First-principles data

With PBEsol, we obtain for a neutral missing In atom (site 1 of 2) in tetragonal In2Cu4TiSc in P4/mmm, No. 123 (vs. pure elements, 32 atoms/cell) a formation enthalpy of 2.24 eV.
With HSE03, we obtain for WPt2 in Cmcm a theoretical electronic band gap of 0.00 eV.
With TASK, we obtain for CaCuPtO4 in Imma a largest on-site spin moment of 0.610 μB and a median energy of optical transitions of 6.154 eV.
Calculations on orthorhombic Al2Au2U in Cmme, No. 67 with PBEsol (remark: not the ground state) yield an electronic DOS in a window of about ±0.4 eV centered on the Fermi energy of 1.653 states/eV per atom, a spin polarisation of the electronic states near the Fermi level of 67.08 % and a largest on-site spin moment of 2.190 μB.